Within r²SCAN, AlInP2 (No. 115) (biaxially strained by +1.5% in the (100) plane) is found to have an ε(0) of 11.2.
Within r²SCAN, AlCd2AgS4 (No. 121) is found to have an ε(0) of 8.5.
FrKI2 (R-3m) (+3% biaxial strain in the (0001) plane) was studied in GGA-PBEsol, where its ε(0) equals 6.0.
OsSrBaH6 (No. 216) was studied in r²SCAN+D3(BJ)-ATM, where its ε(0) equals 10.3.
Within r²SCAN, Zn2Mg3S4Te (No. 1) is found to have an ε(0) of 7.7.
K2RbH2F (No. 139) (biaxially strained by +1.5% in the (001) plane) was studied in GGA-PBEsol, where its ε(0) equals 8.3.
Ga4CO4 (No. 82) (+1% [110] uniaxial strain) was studied in r²SCAN, where its ε(0) equals 7.8.
Within GGA-PBEsol, Na2CsI3 (No. 164) is found to have an ε(0) of 6.9.
Within GGA-PBEsol, ZnMgS2 (No. 122) (external pressure of 2 GPa) is found to have an ε(0) of 7.5.
Within r²SCAN, Cs4SSe (No. 166) is found to have an ε(0) of 6.6.
Within r²SCAN+D3(BJ)-ATM, VGaO4 (No. 63) is found to have an ε(0) of 10.3.
Al5P2As3 (No. 119) (biaxially strained by -1% in the (110) plane) was studied in GGA-PBEsol, where its ε(0) equals 11.1.